Simulation summary

Formula	Symmetry	Case	Theory	Remark	Result
Mo	Im-3m	Ga migration by the vacancy mechanism, path: the lowest for long-range travel, on Mo's site, paired with a vacancy of Mo	PBEsol	-	migration barrier 1.45 eV
diffusion of the Al self-interstitial along the Σ9 (221)[1-10] symmetric tilt grain boundary in CsCl-type NiAl	-	-	RPBE	not checked against measurements; the defect's lowest form includes an antisite, and might come apart	migration barrier (along [1-10]) 0.94 eV; migration barrier (along [11-4]) 1.96 eV; migration barrier in the easiest direction minus the bulk's 0.65 eV; migration barrier in the easiest direction minus the bulk's, plus the segregation energy -3.91 eV
fcc Au	-	tungsten–vacancy pair moving on the gold sublattice, path: the lowest for long-range travel	RPBE	-	migration barrier 1.49 eV
single rhodium adatom on the rhodium/silicon-terminated (010) face of MnP-structured RhSi	-	ideal bulk-truncated surface	PBEsol	the same calculation in r2SCAN missed its lab check on pure metals' adatoms; a lower path may exist	migration barrier (across [100]) 2.46 eV; activation energy of diffusion, formation plus migration (across [100], stoichiometric crystal at 300 °C) 2.80 eV
MnP-type NiSi	Pnma	Zn migration by the vacancy mechanism, path: the lowest for long-range travel along one line, on Ni's site, paired with a vacancy of Ni	r2SCAN	not checked against measurements	migration barrier 2.39 eV
single Ta vacancy on TaSi2(11-20) (C40 structure, Si/Ta termination)	-	non-reconstructed surface, lowest-γ termination	RPBE	the same calculation in r2SCAN missed its lab check on pure metals' adatoms; a lower path may exist; a lower form of the defect may exist; may not be converged with the cell's size; this ideal face wouldn't be stable in equilibrium	migration barrier (across [001]) 2.30 eV
hcp Ru	-	silicon–vacancy pair moving on the ruthenium sublattice, path: the lowest for long-range travel	r2SCAN	-	migration barrier 1.77 eV
V adatom on the Si-terminated C40 VSi2(10-12) surface	-	non-reconstructed surface, lowest-γ termination	PBEsol	the same calculation in r2SCAN missed its lab check on pure metals' adatoms; a lower path may exist; uses lower magnetic states in which it wasn't relaxed; this ideal face wouldn't be stable in equilibrium	migration barrier (along [010]) 1.16 eV; activation energy of diffusion, formation plus migration (along [010], stoichiometric crystal at 300 °C) 2.49 eV; migration barrier counted from the lowest metastable state on its path (along [010]) 0.94 eV; migration barrier (across [010]) 1.55 eV; activation energy of diffusion, formation plus migration (across [010], stoichiometric crystal at 300 °C) 2.88 eV
3C-SiC	-	platinum interstitial migration, path: the lowest for long-range travel, charge 0	HSE06	not checked against measurements	migration barrier 2.26 eV; migration volume (positive if pressure raises the barrier) 1.1 Å³; slope of the migration barrier with tensile biaxial strain in the (001) plane (minimum over orientations) -73 meV/%; slope of the migration barrier with tensile biaxial strain in the (001) plane (maximum over orientations) 6 meV/%; slope of the migration barrier with tensile strain under uniaxial stress along [110] (minimum over orientations) -199 meV/%; slope of the migration barrier with tensile strain under uniaxial stress along [110] (maximum over orientations) 121 meV/%
the Si vacancy on Si-terminated C49 ZrSi2(130)	-	ideal cut, lowest-energy termination	PBEsol	the same calculation in r2SCAN missed its lab check on pure metals' adatoms; this ideal face wouldn't be stable in equilibrium	migration barrier (along [001]) 0.24 eV
Ti2CN	I41/amd	Mo migration by the vacancy mechanism, an ordered alloy, on Ti's site, paired with a vacancy of Ti	r2SCAN	not checked against measurements; activation energies built on it missed their lab check	migration barrier (along [100]) 4.63 eV; upper bound on the migration barrier (in all three dimensions) 5.12 eV; top of the highest hop in which the guest moves (above the lowest guest-vacancy pair) 4.63 eV
Al	Fm-3m	vacancy	r2SCAN	this method missed its lab check on diffusion in compounds, but not in pure metals	migration barrier 0.78 eV; activation energy of diffusion, formation plus migration 1.52 eV
Ti2AlC	P6_3/mmc	vacancy-mediated molybdenum diffusion, replacing aluminum, with an aluminum-site vacancy as its partner	r2SCAN	not checked against measurements; an upper bound; activation energies built on it missed their lab check	migration barrier (within the (001) plane) 0.93 eV; top of the highest hop in which the guest moves (above the lowest guest-vacancy pair) 0.74 eV
wurtzite GaN	P6_3mc	nickel interstitial migration, path: the lowest for long-range travel within one plane, charge 0	HSE06	not checked against measurements	migration barrier 0.91 eV; migration volume (positive if pressure raises the barrier) 0.3 Å³; slope of the migration barrier with tensile biaxial strain in the (001) plane 57 meV/%; slope of the migration barrier with tensile strain under uniaxial stress along [100] (minimum over orientations) -4 meV/%; slope of the migration barrier with tensile strain under uniaxial stress along [100] (maximum over orientations) 34 meV/%
adatom of lanthanum on the C15 Al2La(111) surface with lanthanum as the outermost layer	-	ideal bulk-truncated surface	RPBE	the same calculation in r2SCAN missed its lab check on pure metals' adatoms; may include the magnetism of the slab's underside; another, rearranged cut of this plane is lower; this ideal face wouldn't be stable in equilibrium	migration barrier 0.21 eV; activation energy of diffusion, formation plus migration (stoichiometric crystal at 300 °C) 1.58 eV
Re	P63/mmc	Ag migration by the vacancy mechanism, on Re's site, paired with a vacancy of Re	optB86b-vdW on r²SCAN geometries	not checked against measurements	migration barrier (within the (001) plane) 1.79 eV; upper bound on the migration barrier (in all three dimensions) 2.02 eV; top of the highest hop in which the guest moves (above the lowest guest-vacancy pair) 1.45 eV; solute-vacancy binding energy (positive if they attract) 0.24 eV
zinc-blende GaP	F-43m	Cu migration by the interstitial mechanism, path: the lowest for long-range travel, charge +1	PBEsol	not checked against measurements	migration barrier 0.47 eV; migration volume (positive if pressure raises the barrier) -0.7 Å³; slope of the migration barrier with tensile biaxial strain in the (001) plane 4 meV/%; slope of the migration barrier with tensile strain under uniaxial stress along [110] (minimum over orientations) -2 meV/%; slope of the migration barrier with tensile strain under uniaxial stress along [110] (maximum over orientations) 7 meV/%
W2C	P-31m	Al migration by the vacancy mechanism, on W's site, paired with a vacancy of W	r2SCAN	not checked against measurements; activation energies built on it missed their lab check	migration barrier (along [001]) 2.73 eV; upper bound on the migration barrier (in all three dimensions) 3.17 eV; top of the highest hop in which the guest moves (above the lowest guest-vacancy pair) 1.06 eV
the Al vacancy on Al-terminated CsCl-type RhAl(111)	-	ideal cut, lowest-energy termination	PBEsol	the same calculation in r2SCAN missed its lab check on pure metals' adatoms; this ideal face wouldn't be stable in equilibrium	migration barrier 1.48 eV; activation energy of diffusion, formation plus migration (stoichiometric crystal at 300 °C) 2.18 eV
the Al vacancy on Al-terminated C2/m CuAl(11-1)	-	top atoms shifted to the lowest form found in the cut's own cell, cell with β = 125°	RPBE	the same calculation in r2SCAN missed its lab check on pure metals' adatoms; this form of the face wouldn't be stable in equilibrium; the path runs obliquely to this direction	migration barrier (along [1-10]) 0.79 eV; migration barrier (across [1-10]) 0.79 eV
TiSi2	Fddd	vacancy-mediated lanthanum diffusion, substituting for Si, as a complex with a vacant Si site, axes ordered a < b < c	optB86b-vdW on r²SCAN geometries	not checked against measurements; activation energies built on it missed their lab check	migration barrier (in all three dimensions) 2.08 eV; top of the highest hop in which the guest moves (above the lowest guest-vacancy pair) 1.39 eV
diamond cubic Si	Fd-3m	arsenic–vacancy pair moving on the silicon sublattice, path: the lowest for long-range travel, charge -1	r2SCAN	a change of spin could lower the barrier	migration barrier 1.37 eV
Zr	P6_3/mmc	vacancy-mediated cobalt diffusion, replacing zirconium, with a zirconium-site vacancy as its partner	r2SCAN	not checked against measurements; a lower path may be missing	migration barrier (in all three dimensions) 0.85 eV; top of the highest hop in which the guest moves (above the lowest guest-vacancy pair) 0.85 eV
Ta	Im-3m	tungsten–vacancy pair moving on the tantalum sublattice, path: the lowest for long-range travel	PBEsol	-	migration barrier 1.45 eV